- monoclinic Ag3Al2Zn3 (C2/m): DFT (r2SCAN) shear modulus 24.2 GPa, Young's modulus 66.7 GPa, Poisson ratio 0.38, density 7.47 g/cm³, hydrostatic bulk modulus 86.9 GPa, universal anisotropy index 5.4
- orthorhombic In4PtSc (Cmcm): DFT (r2SCAN) theoretical band gap 0.00 eV
- cubic CoFe2Ga (F-43m): DFT (r2SCAN) magnetic moment 1.60 μB per atom; vs expt.: CoFe2Ga (L2_1, Fm-3m): saturation moment per atom 1.27 μB
- orthorhombic IrNiY2 (Amm2): DFT (r2SCAN) volume 20.8 Å³ per atom
- Y2Zn2Te (P-6m2): DFT (r2SCAN) theoretical band gap with spin-orbit coupling 0.00 eV
- tetragonal SmTl (P4/mmm): DFT (r2SCAN) sizes of spin moments without 4f moments (with spin-orbit coupling, Sm) 0.19 μB
- tetragonal Rh5TiY4 (P4/mmm): DFT (r2SCAN) interband ε2 (3 eV) 13, interband ε2 (5 eV) 9.3
- monoclinic NNi2Zr6 (C2/m): DFT (r2SCAN) elastic constant (C11) 197 GPa, elastic constant (C12) 80.6 GPa, elastic constant (C13) 97.0 GPa, elastic constant (C22) 229 GPa, elastic constant (C23) 93.9 GPa, elastic constant (C33) 185 GPa